Computed values

FeCr2Se4 (space group C2/m), (010) surface, 9.0 Å film / HSE06 hybrid DFT (remark: doubtful: it includes the strain energy of another functional's geometry) / surface formation energy 0.75 J/m^2
Au5CuBi4(110) surface (space group I4), 18.2-Å-thick slab / HSE06 hybrid DFT (remark: doubtful: it includes the strain energy of another functional's geometry) / surface formation energy 0.38 J/m^2
CuBiS2 (space group R-3m), (11-20) surface, 8.3 Å film / r2SCAN+D4 (remark: doubtful: it includes the strain energy of another functional's geometry) / surface formation energy 0.32 J/m^2
Mg2Ga (space group R32), (10-10) surface, 9.2 Å film / AM05 (remark: doubtful: it includes the strain energy of another functional's geometry) / surface formation energy 0.84 J/m^2
IrCuZnGa(100) surface (space group I-4m2), 5.7-Å-thick slab / r2SCAN+SOC / surface formation energy 1.63 J/m^2
Zr2N2O(010) surface (space group C2/m), 6.4-Å-thick slab / r2SCAN+D3(BJ)-ATM / surface formation energy 1.46 J/m^2
YCuOSe(100) surface (space group P4/nmm), 9.6-Å-thick slab / DFT (PBEsol) / surface formation energy 0.96 J/m^2
RbNaTlBi(11-20) surface (space group R3m), 5.3-Å-thick slab / TM (remark: doubtful: it includes the strain energy of another functional's geometry) / surface formation energy 0.28 J/m^2
OsBiSe(010) surface (space group P21/c), 16.0-Å-thick slab / OFR2 (remark: doubtful: it includes the strain energy of another functional's geometry) / surface formation energy 1.07 J/m^2
Hf2TaAu (space group P4/mmm), (110) surface, 7.1 Å film / HSE06 hybrid DFT (remark: doubtful: it includes the strain energy of another functional's geometry) / surface formation energy 1.96 J/m^2
MgCdSSe(110) surface (space group P4/mmm), 13.6-Å-thick slab / PBEsol+D3(BJ) (remark: doubtful: it includes the strain energy of another functional's geometry) / surface formation energy 0.71 J/m^2
MgIn3Sn2(010) surface (space group Cmmm), 7.1-Å-thick slab / HSE06 hybrid DFT (remark: doubtful: it includes the strain energy of another functional's geometry) / surface formation energy 0.34 J/m^2
Cd4HgO5(001) surface (space group I4/m), 4.7-Å-thick slab / HSE06 hybrid DFT (remark: doubtful: it includes the strain energy of another functional's geometry) / surface formation energy 0.59 J/m^2
TiWP2(11-20) surface (space group P-3m1), 11.2-Å-thick slab / HSEsol (remark: doubtful: it includes the strain energy of another functional's geometry) / surface formation energy 2.23 J/m^2
BaUTe4(100) surface (space group C2/m), 6.1-Å-thick slab / MACE-MPA-0 (machine-learned potential) / surface formation energy 0.33 J/m^2
ZrIr4Sn6 (space group I-42m), (001) surface, 14.4 Å film / DFT-LDA (remark: doubtful: it includes the strain energy of another functional's geometry) / surface formation energy 1.37 J/m^2
SrIrBN(100) surface (space group P4/nmm), 13.1-Å-thick slab / r2SCAN+SOC (remark: doubtful: it includes the strain energy of another functional's geometry) / surface formation energy 1.63 J/m^2
IrAl3(001) surface (space group Cmcm), 16.9-Å-thick slab / DFT (PBEsol) / surface formation energy 1.99 J/m^2
BaNiCu2 (space group R-3m), (11-20) surface, 4.2 Å film / HSE06 hybrid DFT (remark: doubtful: it includes the strain energy of another functional's geometry) / surface formation energy 0.85 J/m^2
MgZn2S3(010) surface (space group Imm2), 5.8-Å-thick slab / HSE06 hybrid DFT / surface formation energy 0.49 J/m^2
CdZnS2(100) surface (space group P-4m2), 9.8-Å-thick slab / DFT (PBEsol) / surface formation energy 0.47 J/m^2
SrCa2Zn2Ga2(11-20) surface (space group R-3m), 4.5-Å-thick slab / DFT (PBEsol) / surface formation energy 0.75 J/m^2
MgS (magnesium sulfide) (space group P63mc), (10-10) facet, 6.9-Å-thick slab / PET-OMat-S (machine-learned potential) / surface formation energy 0.57 J/m^2
K2HOCl(100) surface (space group P21/m), 12.1-Å-thick slab / TM (remark: doubtful: it includes the strain energy of another functional's geometry) / surface formation energy 0.25 J/m^2